Calculated properties

[r2SCAN meta-GGA] Ca₆La₆O₃(BO₃)₈ (Cm): average volume per atom = 12.4 Å³/atom
[HSE06 hybrid DFT] HgTaS2 (P-6m2): enthalpy of formation = -0.89 eV atom⁻¹
[r2SCAN meta-GGA] Li3Sc(BO3)2 (P-3): static dielectric constant = 10.6
[DD-r2SCANH with spin-orbit coupling] copper titanium sulfide Cu₄TiS₄ (P4̄3m): Eg^dir − Eg (DD-r2SCANH) = 0.15 eV